Computed values

Compound, Space group, System, Method, Result
PbSnSi, #44, -, DFT-PBEsol, density of states within about 0.2 eV of the Fermi level 0.206 states/eV per atom
white tin (elemental tin), -, "(110) biaxial strain, ε = +2%", DFT-PBEsol, "density of states within about 0.2 eV of the Fermi level 0.487 states/eV per atom; mean Fermi velocity 12.35 10⁵ m/s; Drude plasma energy (mean over directions) 8.894 eV; resistivity times mean free path, ρλ (mean over directions) 8.592 10⁻¹⁶ Ω m²; energy relative to the unstrained cell 6.470 meV/atom; mean in-plane stress, positive in tension 1.909 GPa"
CoNbTiSi2, #119, -, DFT-PBEsol, density of states within about 0.2 eV of the Fermi level 0.876 states/eV per atom; spin polarisation near the Fermi level 7.32 %; largest spin moment on one atom 1.063 μB
IrTa, #141, -, DFT-r2SCAN, "density of states within about 0.2 eV of the Fermi level 0.505 states/eV per atom; mean Fermi velocity 5.022 10⁵ m/s; Drude plasma energy (mean over directions) 5.118 eV; Drude plasma energy (in the basal plane) 5.249 eV; Drude plasma energy (along c) 4.844 eV; resistivity times mean free path, ρλ (mean over directions) 11.70 10⁻¹⁶ Ω m²"